Simulation summary

1. thermal ALD of ZrSi2 from the precursor ZrCl4 with SiHCl3 as second and H2 as third reactant on Si-terminated ZrSi2(021) (axes c < a < b), doses: 10 Pa for 2 s then 100 Pa for 10 s then 100 Pa for 10 s, with 5 s purges: a mean-field microkinetic model on rev-vdW-DF2 (worse than guessing on published processes) (remark: this model missed its lab check; some by-products' volatility is assumed; saturation is unsure, as dense layers rebuild the surface; etching; that may be false, as this functional puts deposition too far uphill; the amount may depend on the film's assumed reach) net Si loading per cycle at T = 300 °C -6.2 atoms/nm², net Zr loading per cycle at T = 300 °C -3.1 atoms/nm², net Si loading per cycle at T = 400 °C -10 atoms/nm², net Zr loading per cycle at T = 400 °C -5.0 atoms/nm²
2. Al(C2H5)3 adsorbed on Al/Sc-terminated Al3Sc(111) precovered with 2.5 (MeCp) per nm², periodic surface cell of 2.03 square nanometres: RPBE//rev-vdW-DF2 (remark: the same calculation in rev-vdW-DF2 missed its lab check on clean surfaces; the surface itself rearranges; may include a further rebuilding of the surface; the clean surface's cell may differ in width; it binds differently on the clean surface) change in adsorption energy relative to the clean surface (positive = weaker binding) 0.39 eV
3. reaction Ru(dmpd)2* → Ru(CH3C(CH2)CHC(CH2)CH2)(dmpd)* + H* on Ru(10-15) precovered with 1.2 dmpd per nm², 1.69 nm² cell, dmpd: 2,4-dimethylpentadienyl: optB88-vdW//rev-vdW-DF2 (remark: the same calculation in rev-vdW-DF2 missed its lab check on clean surfaces' barriers; it binds differently on the clean surface) change in transition-state energy from the clean surface, with both energies relative to the gas 0.96 eV
4. CH2CHCH adsorbed on Al/Ir-terminated IrAl(110) precovered with 5.9 Al(CH3) per nm², 1.02 nm² cell: r2SCAN+rVV10//rev-vdW-DF2 (remark: the same calculation in rev-vdW-DF2 missed its lab check on clean surfaces) ΔE_form (ref. CH4(g) and H2(g)) 4.42 eV, change in adsorption energy relative to the clean surface (positive = weaker binding) 1.37 eV